First-principles data

compound	symmetry	case	theory	remark	result	measured
MgSc3Pt2	P4/mmm	-	MS2	-	density of states within about 0.2 eV of the Fermi level 0.606 states/eV per atom	-
ZnPbSi4N2	P-6m2	-	optB88-vdW	-	density of states within about 0.2 eV of the Fermi level 0.446 states/eV per atom	-
Hf5TaSiC3	P3m1	-	r2SCAN	-	density of states within about 0.2 eV of the Fermi level 0.437 states/eV per atom	-
Ru4ZnGa5	P4/mmm	-	SG4	-	density of states within about 0.2 eV of the Fermi level 0.592 states/eV per atom	-
MoS2	R-3m	-	rev-vdW-DF2	-	density of states within about 0.2 eV of the Fermi level 0.432 states/eV per atom; mean Fermi velocity 3.741 10⁵ m/s	-
WCo2Zn	P4/mmm	-2.4% biaxial strain in the (001) plane, other dimensions held	HSE06	-	density of states within about 0.2 eV of the Fermi level 0.411 states/eV per atom; mean Fermi velocity 6.794 10⁵ m/s	-
K2TaAlO6	Fm-3m	-	r²SCAN+SOC	-	density of states within about 0.2 eV of the Fermi level 0.587 states/eV per atom	-
CoPdSi	P4/nmm	in the unit cell of PdPtSi	MS-B86bl	-	density of states within about 0.2 eV of the Fermi level 0.573 states/eV per atom	-
Mg3Y4Ga	P4/mmm	ε_biax = +4.5% in the (001) plane, all other strains zero	r2SCAN	-	density of states within about 0.2 eV of the Fermi level 0.905 states/eV per atom; energy relative to the unstrained cell 33.67 meV/atom; mean in-plane stress, positive in tension 4.199 GPa	-
CrRhAu	P4/nmm	-	LDA (VWN)	not the ground state; doubtful	density of states within about 0.2 eV of the Fermi level 1.077 states/eV per atom	-
Zr2MoSi2	P4/mbm	-	PBEsol	-	density of states within about 0.2 eV of the Fermi level 0.360 states/eV per atom; shear modulus (Hill average) 114.7 GPa; Young's modulus (Hill average) 282.5 GPa; elastic constant C11 321.1 GPa; elastic constant C12 122.2 GPa; elastic constant C13 110.3 GPa	-
PtZn2Cu4	R3m	-	PBEsol	-	density of states within about 0.2 eV of the Fermi level 0.345 states/eV per atom	-
NbPd2	Immm	-	PBEsol	-	density of states within about 0.2 eV of the Fermi level 0.612 states/eV per atom; mean Fermi velocity 5.558 10⁵ m/s; shear modulus (Hill average) 88.36 GPa; Young's modulus (Hill average) 234.1 GPa; Poisson's ratio (Hill average) 0.325; longitudinal speed of sound in a polycrystal 5.535 km/s	-
Mn3Ge	P6_3/mmc	P = 12 GPa	SOGGA	-	density of states within about 0.2 eV of the Fermi level 1.309 states/eV per atom; spin polarisation near the Fermi level 53.80 %; largest spin moment on one atom 1.328 μB	Mn3Ge (hexagonal, P63/mmc) at ambient pressure: ordered moment 2 μB (for Mn, neutron diffraction)
delta-WC	-	+1.2% uniaxial deformation along [1-100]	HSE06	-	density of states within about 0.2 eV of the Fermi level 0.092 states/eV per atom; energy relative to the unstrained cell 3.150 meV/atom; uniaxial stress, positive in tension 8.214 GPa	-
Nb5Se4	I4/m	+1.5% shear strain between [001] and [100]	rev-vdW-DF2	-	density of states within about 0.2 eV of the Fermi level 0.570 states/eV per atom	-
NiAuAl4	P3m1	in the unit cell of NiCuAl4	MS-B86bl	doubtful	density of states within about 0.2 eV of the Fermi level 0.308 states/eV per atom	-
Sn3S2Se2Te2	P3m1	in the unit cell of Pt3S2Se2Te2	vdW-DF	-	density of states within about 0.2 eV of the Fermi level 0.278 states/eV per atom	-
GeSiC2	R3m	P = 1.5 GPa	r²SCAN+rVV10	-	density of states within about 0.2 eV of the Fermi level 0.163 states/eV per atom	-
Ca8Pt	Fm-3m	-	PBEsol	doubtful	density of states within about 0.2 eV of the Fermi level 0.959 states/eV per atom	-
Cu2Al	I4/mmm	-	PBEsol	-	density of states within about 0.2 eV of the Fermi level 0.239 states/eV per atom; mean Fermi velocity 10.31 10⁵ m/s; shear modulus (Hill average) 44.05 GPa; Young's modulus (Hill average) 120.1 GPa; elastic constant C11 160.0 GPa; elastic constant C12 153.3 GPa	-
TaNbSi2	R-3m	-	r2SCAN	-	density of states within about 0.2 eV of the Fermi level 0.574 states/eV per atom; mean Fermi velocity 5.274 10⁵ m/s	-
LaTiPt2Ge2	P-3m1	in the unit cell of LaTiNi2Ge2	WC	-	density of states within about 0.2 eV of the Fermi level 0.574 states/eV per atom	-
TiNiSi3	Cmmm	-	PBEsol	-	density of states within about 0.2 eV of the Fermi level 0.282 states/eV per atom; shear modulus (Hill average) 80.67 GPa; Young's modulus (Hill average) 205.6 GPa; Poisson's ratio (Hill average) 0.275; longitudinal speed of sound in a polycrystal 7.572 km/s; transverse speed of sound in a polycrystal 4.221 km/s	-